Computed values

When monoclinic Cd2TeO5 (space group #15) is calculated with DFT (r2SCAN), the formation energy is -1.25 eV/atom.